DFT results

When triclinic C12H16Cl2CuN4O8 (P-1, No. 2) is calculated with r2SCAN+rVV10, the average Bader volume of N is 12.2 Å3, the average Bader volume of H is 5.2 Å3, the average Bader volume of Cu is 10.6 Å3, the average Bader volume of C is 9.9 Å3, the average Bader volume of O is 16.2 Å3 and the average Bader volume of Cl is 5.3 Å3.